When Ge$_2$RhVTe$_6$ (R3) is calculated with PBE+D3(BJ), the magnetic moment per atom is 0.22 μB/atom.
When a sheet of VSeTe (P-3m1) (2 layers) is calculated with PBE+D3(BJ), the magnetic moment per atom is 0.30 μB/atom.
We ran PW91 on fcc nickel and found that its magnetic moment per atom is 0.64 μB/atom. In experiments on it, the saturation moment per atom is 0.606 μB (fcc, 0 K).
When a (001) film of Pd (about 10 Å thick, with Co for the outermost Pd) is calculated with PBE, the magnetic moment per atom is 1.00 μB/atom.
When Cs<sub>2</sub>FH<sub>5</sub>Mn (I4mm) is calculated with PBEsol, the magnetic moment per atom is 0.33 μB/atom.
We ran LDA on an isolated sheet of vanadium(IV) selenide (VSe$_2$) (P$\bar{3}$m1) (1 monolayer) and found that its magnetic moment per atom is 0.00 μB/atom.
When the TiWNi$_2$ (110) surface (P4/mmm) (thickness t = 7.5 Å) is calculated with PBE, the magnetic moment per atom is 0.00 μB/atom.
When the CsCl-type BeCo (110) surface (thickness t = 10.9 Å) is calculated with PBEsol, the magnetic moment per atom is 0.25 μB/atom.